Na<sub>6</sub>ScNb<sub>3</sub>Si<sub>6</sub>O<sub>24</sub> (P1), (01-2)-oriented surface
functional: DFT-r2SCAN
remark: may be polar
surface energy σ: 1.14 J/m²

Ra<sub>3</sub>MoN<sub>4</sub> (Pbca)
functional: DFT-HSE06
theoretical band gap: 2.58 eV

Ho<sub>5</sub>Os<sub>2</sub>Te<sub>2</sub> (Cmce)
functional: DFT-HSE06
remark: 4f levels left out
theoretical band gap: 0.00 eV

α-bismuth(III) oxide (P2<sub>1</sub>/c), (010)-oriented surface
functional: r2SCAN+rVV10
VBM depth below vacuum: 5.22 eV

Cu<sub>7</sub>Sb (P2<sub>1</sub>/m)
functional: DFT-r2SCAN
magnetization M: 0.00 Bohr magnetons per atom

Ti<sub>2</sub>SiN (P6<sub>3</sub>/mmc), (20-21)-oriented surface
functional: DFT-r2SCAN
surface energy σ: 1.82 J/m²

ErCu3Ni4O12 (Im-3)
functional: DFT-r2SCAN
compression modulus: 230 GPa

Sr<sub>6</sub>SnO<sub>8</sub> (Fm-3m)
functional: r2SCANh
magnetization M: 0.00 Bohr magnetons per atom

AgMgCdInTe4 (I-4)
functional: a fit to the RPA's screening (on r2SCAN's bands)
inverse screening length: 1.12 Å⁻¹

AgZnInSe<sub>3</sub> (Cm)
functional: DFT-r2SCAN
V/N: 26.2 A^3/atom

Nd2TeS2 (P-3m1), (01-11) surface
functional: DFT-r2SCAN
remark: 4f levels left out
VBM depth below vacuum: 5.58 eV

BaNd<sub>2</sub>ZnO<sub>5</sub> (I4/mcm)
functional: derived from HSE06, and from the study of self-trapping (r2SCAN+rVV10, with the carrier's self-interaction removed), with any spin-orbit correction
remark: 4f levels left out
theoretical bandgap with any SOC correction, minus the depth of the hole polaron level: 3.30 eV

Y<sub>3</sub>Pt<sub>4</sub>Si<sub>4</sub> (Immm), (114)-oriented surface
functional: DFT-r2SCAN
work function: 4.01 eV

Hf<sub>2</sub>C (P-3m1)
functional: DFT (LDA)
magnetization M: 0.00 Bohr magnetons per atom

BaCdTl<sub>3</sub> (I4mm), (112)-oriented surface
functional: DFT-r2SCAN
remark: on the Tl side of (112), next to Ba, Cd and Tl
r²SCAN co-adsorption energy of adjacent H<sub>2</sub> fragments: 0.31 eV

V6NiRh (Pm-3)
functional: DFT-r2SCAN
V/N: 12.9 A^3/atom

LiNO3 (R-3c), (10-14) surface
functional: DFT-r2SCAN
VBM depth below vacuum: 7.30 eV

LiTaSiO<sub>5</sub> (P2<sub>1</sub>/c)
functional: DFT-r2SCAN
density ρ: 5.15 g/cm³
energy above the convex hull of competing phases: -12 meV/atom
cohesive energy per atom: 6.54 eV/atom

La<sub>16</sub>RePd<sub>15</sub>Sb<sub>32</sub> (I-42m)
functional: r2SCAN+rVV10
shear modulus: 32 GPa
Young's modulus: 83 GPa

Sc<sub>3</sub>GaN (Pm-3m), (100)-oriented surface
functional: RPBE
O adsorption energy (RPBE): -3.44 eV

NH4CdCl3-type rubidium tin iodide
functional: DFT-HSE06
theoretical E<sub>g</sub>^dir: 2.68 eV

zinc blende cadmium sulphide (F-43m), (110)-oriented surface
functional: RPBE
remark: relaxed again to a volume 8% larger than its try's
H adsorption energy (RPBE): 1.15 eV

ZrFe<sub>2</sub>SiC (Cmcm)
functional: DFT-r2SCAN
shear modulus: 86 GPa
Young's modulus: 221 GPa

Ca<sub>7</sub>CdTi<sub>16</sub>O<sub>40</sub> (Fmm2)
functional: r2SCANh
theoretical E<sub>g</sub> (with SOC): 4.52 eV
density ρ: 3.66 g/cm³
energy above the convex hull of competing phases: 29 meV/atom